Calculated properties

Within r²SCAN, K2MgNbTe4 in I-42m, #121 is found to have an energy of formation of -0.87 eV per atom.
Within r²SCAN, AsNaZn in P4/nmm, #129 is found to have a shear modulus of 25 GPa and a Young's modulus of 64 GPa.
Nb6WBi in Pm-3 was studied in r²SCAN, where its energy above competing phases equals 33 meV/atom and its states at Fermi level equals 0.74 per eV per atom.
SnSr2Tl2Zn in P3m1, #156 was studied in r²SCAN, where its energy of formation equals -0.48 eV per atom.